When HfVO₄ (P2/c, No. 13) is calculated with HSE, the shortest distance between two atoms is 1.804 Å.

When a neutral In monovacancy (site 6 of 7) in In₇As₃Sb₄ (Cm, No. 8) (42-atom cell) is calculated with HSE (remark: doubtful: the moment doesn't fit the electron count, so bands are partly filled on this k-mesh), the calculated gap between filled and empty levels is 0.000 eV, the net spin moment of the cell is 1.499 μB and the largest spin moment on one atom is 0.123 μB.

When Ba₂PtSi (R3m, No. 160) is calculated with GGA-PBEsol, the density of states within about 0.2 eV of the Fermi level is 0.753 states/eV per atom and the mean Fermi velocity is 2.791 10⁵ m/s.

We ran GGA-PBEsol on the ordered In₀.₈Ga₀.₂Te(010) surface (Immm, No. 71) (12.3 Å film) and found that its work function is 4.4 eV.

When the La₂RhAl₄Ge₂(100) surface (I4/mmm, No. 139) (4.3 Å film) is calculated with r²SCAN, the surface energy is 1.3 J/m2.

We ran r²SCAN on Al substituting for Zn (next to 10 Zn) in MgHfZn11 (P-1) (1 in 22) and found that its lattice constant a is 5.285 Å, its lattice constant b is 6.580 Å, its lattice constant c is 6.683 Å, its mean distance from the doped site to its 10 nearest neighbours is 2.637 Å and its change in volume per atom is 0.602 %.

When Pd₂CuAl (Pmmm, No. 47) is calculated with HSEsol, the volume is 13 Å³/atom.

We ran PET-OMAD-S (machine-learned potential) on Ag₂ZnIn₂S₅ (Cm, No. 8) and found that its shear modulus (Hill average) is 18.25 GPa, its Young's modulus (Hill average) is 49.91 GPa, its Poisson's ratio (Hill average) is 0.367, its longitudinal speed of sound in a polycrystal is 4.222 km/s, its transverse speed of sound in a polycrystal is 1.934 km/s and its elastic Debye temperature is 228.7 K.